Computed values

- Si-Br cleavage reaction between the OH⁻ anion and halogen-etched silicon in aqueous media (cluster model: Si(SiH<sub>3</sub>)<sub>3</sub>-Br), 1 M etchant, no further explicit water, direct path not via an adduct: LC-ωPBE-D3(BJ)/SMD//B3LYP-D4 (remark: this method missed its lab check; no saddle was found, so a constrained structure stands in for it; with so few waters the separated reactants lie too high, so the etchant seems too reactive) ΔG<sub>TS</sub> vs. isolated reactants (Si–O formation + Si–Br scission, T = 25 °C) 23.1 kJ mol⁻¹